Simulation summary

Calculations on Ta2W5 (space group R-3m) with HSE06 hybrid DFT yield a density of states within about 0.2 eV of the Fermi energy of 0.315 states/eV per atom.
With EAM (force field), we obtain for a (0001)-oriented surface of rhombohedral Ti<sub>2</sub>Mo<sub>5</sub> intermetallic (space group #166) (19.1 Å film) a surface formation energy of 2.46 J/m².
Calculations on orthorhombic YGaCu<sub>2</sub>O<sub>4</sub> (yttrium gallium copper oxide) (space group #44) with DFT (PBEsol) yield a ΔH<sub>mix</sub> relative to YCuO<sub>2</sub> (P63/mmc) and GaCuO<sub>2</sub> (P63/mmc) of 86.36 meV atom⁻¹ and a harmonic mean of the directional hole effective masses of 3.081 m_0.
Calculations on BaAlSnH (space group P3m1) with HSE06 hybrid DFT yield a volume per atom of 24.3 Å³ per atom.
Calculations on trigonal ordered In<sub>0.75</sub>Al<sub>0.25</sub>As (11-20) (space group #156) (6.3 Å film) with DFT (PBEsol) yield an ionization potential of 5.28 eV.
With r2SCAN meta-GGA, we obtain for a (101)-oriented surface of tetragonal La<sub>3</sub>Ti<sub>2</sub>N<sub>6</sub> (lanthanum titanium nitride) (space group #139) (3.9 Å film) a density of states within about 0.2 eV of the Fermi energy of 0.639 states/eV per atom.
Calculations on the (10-10) surface of TaTi2C3 (space group P-3m1) (10.7 Å film) with r2SCAN+SOC yield a vacuum work function of 4.13 eV.
With HSE06 hybrid DFT, we obtain for a neutral Ru vacancy defect (next to 3 Pt and 9 Ru) in hexagonal Ru<sub>5</sub>Pt intermetallic (space group #189) (36-atom cell, Ru-rich) (remark: doubtful: it includes the strain energy of another functional's geometry) an energy of formation of 2.70 eV.